Relaxed structures from a DFT study of Cl on S's site next to Ti on Mo's site in MoS2 (P63/mmc); 2H polytype, at the measured lattice

They can include metastable forms, forms that only their symmetry keeps from distorting, and reference structures, such as a clean host or a free molecule. Many lattices were held, and may come from another functional. Learned potentials proposed many of the starting structures, and made any amorphous part.

A supercell with the defect (1 Cl, 39 Mo, 79 S and 1 Ti atoms, charge -1), relaxed in r2SCAN:
120
Lattice="12.676 0 0 1.5845 -2.7444 -12.324 1.5845 13.7222 0" pbc="T T T"
Cl 3.161 -1.823 -10.863
S 6.348 -1.829 -10.804
S 9.502 -1.83 -10.799
S 12.658 -1.83 -10.79
S 4.759 0.933 -10.797
S 7.929 0.918 -10.797
S 11.093 0.919 -10.79
S 14.255 0.938 -10.79
S 3.168 3.671 -10.794
S 6.34 3.668 -10.795
S 9.509 3.665 -10.793
S 12.671 3.677 -10.795
S 4.752 6.405 -10.799
S 7.925 6.403 -10.796
S 11.084 6.414 -10.795
S 14.252 6.409 -10.794
S 3.156 9.141 -10.797
S 6.343 9.137 -10.804
S 9.498 9.153 -10.793
S 12.667 9.151 -10.794
Mo 4.783 -0.9 -9.251
Mo 4.757 10.032 -9.251
Ti 1.546 -0.888 -9.238
Mo 7.92 -0.918 -9.246
Mo 11.069 -0.913 -9.24
Mo 3.182 1.846 -9.24
Mo 6.343 1.836 -9.246
Mo 9.507 1.835 -9.241
Mo 12.666 1.857 -9.239
Mo 4.753 4.583 -9.241
Mo 7.922 4.578 -9.239
Mo 11.089 4.589 -9.238
Mo 14.257 4.585 -9.239
Mo 3.166 7.32 -9.245
Mo 6.34 7.319 -9.246
Mo 9.5 7.324 -9.238
Mo 12.665 7.325 -9.238
Mo 7.909 10.07 -9.242
Mo 11.082 10.067 -9.239
Mo 14.254 10.051 -9.239
S 1.579 0.929 -7.687
S 4.759 0.913 -7.695
S 7.923 0.916 -7.69
S 11.092 0.92 -7.689
S 3.169 3.67 -7.685
S 6.337 3.662 -7.687
S 9.507 3.664 -7.685
S 12.672 3.677 -7.681
S 4.752 6.41 -7.688
S 7.919 6.407 -7.684
S 11.084 6.415 -7.681
S 14.257 6.414 -7.685
S 6.322 9.148 -7.687
S 3.174 9.152 -7.694
S 9.495 9.156 -7.686
S 12.668 9.153 -7.683
S 4.745 11.9 -7.738
S 7.914 11.908 -7.687
S 11.081 11.895 -7.681
S 14.25 11.899 -7.686
S 1.585 -0.918 -4.642
S 4.754 -0.917 -4.64
S 7.923 -0.916 -4.637
S 11.091 -0.916 -4.639
S 3.17 1.828 -4.641
S 6.34 1.829 -4.638
S 9.507 1.828 -4.637
S 12.675 1.828 -4.64
S 1.584 4.573 -4.638
S 4.755 4.573 -4.638
S 7.924 4.573 -4.636
S 11.092 4.573 -4.636
S 3.169 7.316 -4.637
S 6.339 7.316 -4.636
S 9.508 7.317 -4.636
S 12.676 7.316 -4.636
S 4.753 10.061 -4.639
S 7.923 10.061 -4.637
S 11.092 10.061 -4.637
S 14.261 10.06 -4.639
Mo 1.584 0.913 -3.087
Mo 4.754 0.913 -3.084
Mo 7.923 0.914 -3.081
Mo 11.091 0.913 -3.082
Mo 3.169 3.658 -3.084
Mo 6.339 3.658 -3.082
Mo 9.508 3.658 -3.081
Mo 12.676 3.658 -3.082
Mo 1.585 6.401 -3.081
Mo 4.754 6.402 -3.082
Mo 7.923 6.402 -3.081
Mo 11.092 6.402 -3.08
Mo 3.169 9.146 -3.082
Mo 6.338 9.147 -3.082
Mo 9.507 9.147 -3.081
Mo 12.677 9.146 -3.082
Mo 4.754 11.891 -3.084
Mo 7.922 11.892 -3.083
Mo 11.092 11.892 -3.082
Mo 14.26 11.891 -3.085
S 3.169 1.828 -1.531
S 6.338 1.828 -1.527
S 9.508 1.828 -1.525
S 12.676 1.828 -1.529
S 1.585 4.571 -1.526
S 4.753 4.573 -1.527
S 7.923 4.572 -1.525
S 11.093 4.572 -1.525
S 3.17 7.317 -1.526
S 6.338 7.318 -1.526
S 9.507 7.317 -1.525
S 12.677 7.317 -1.525
S 1.585 10.062 -1.528
S 4.753 10.063 -1.528
S 7.922 10.063 -1.527
S 11.093 10.062 -1.526
S 3.168 12.806 -1.531
S 6.338 12.806 -1.528
S 9.507 12.806 -1.527
S 12.677 12.806 -1.527
